When Ba3ScCo2O9 (P-3m1) is calculated with CHGNet 0.3.0 (machine-learned potential) (remark: without LO-TO splitting), the highest Γ-point phonon frequency is 537 cm⁻¹.
When Np2Rh2Sn (P4/mbm) is calculated with rVV10, the net spin moment is 1.32 Bohr magnetons per atom.
When Hf2FeNi9 (P4/mmm) is calculated with GGA-PBEsol, the cell volume per atom is 11.9 Å³/atom.
When Ti8C2N3 (C2/m) is calculated with HSE06, the mean density of states in a window of roughly ±0.4 eV centred on EF is 0.376 states/eV per atom.
When LiLa2FeO6 (R-3) (uniaxial strain ∥ [0001]: +1.5%, transverse dimensions constant) is calculated with HSE06 (remark: not the ground state), the electron effective mass m* is 1.59 m0.
We ran r²SCAN on Cu2SiSe3 (Cc) and found that its bulk modulus is 72 GPa.
When LaFeSnN (P4/nmm) (ferromagnetic (110) planes stacked antiferromagnetically) is calculated with r²SCAN, the net spin moment is 0.00 Bohr magnetons per atom.
When SiN2 (Pa-3) (-1.2% biaxial strain in the (001) plane) is calculated with HSE06, the calculated band gap is 7.01 eV.
When Zr2CrWTa4C8 (P-1) is calculated with r²SCAN, the calculated band gap is 0.00 eV.
When GeSc2S4 (I-4m2) is calculated with r²SCAN, the calculated density is 3.346 g cm⁻³, the mean NN distance is 2.556 angstrom, the a-axis lattice constant is 5.248 angstrom, the c is 10.48 angstrom and the average distance from the Sc site to its 6 nearest neighbors is 2.598 angstrom.
When TaFeNi2 (P4/mmm) is calculated with SevenNet-l3i5 (machine-learned potential), the elastic constant C44 is 74.96 GPa, the ν_VRH is 0.390, the longitudinal wave velocity of the polycrystalline aggregate is 5.202 km s⁻¹, the polycrystalline shear wave velocity is 2.213 km s⁻¹ and the elastic Debye temperature θD is 320.6 K.
When SrInAlS4 (P4/nbm) is calculated with PET-OMat-S (machine-learned potential), the cell volume per atom is 26.1 Å³/atom.
When silicon diselenide (SiSe2) (Ibam) (at a pressure of 6 GPa) is calculated with PBEsol+D3(BJ), the calculated Eg (direct) is 1.614 eV.
We ran MACE-MPA-0 (machine-learned potential) on Li2SiTe3 (Imm2) and found that its cell volume per atom is 30.2 Å³/atom.
When BaOsF6 (R-3) is calculated with SevenNet-l3i5 (machine-learned potential), the shear modulus (VRH average) is 17.10 GPa, the Hill-averaged Young's modulus is 43.58 GPa, the elastic constant C11 is 52.56 GPa, the elastic constant C12 is 18.07 GPa, the elastic constant C13 is 17.44 GPa and the elastic constant C33 is 83.80 GPa.
When Sc6AlGaO (P42/mmc) is calculated with SCAN, the calculated band gap is 0.00 eV.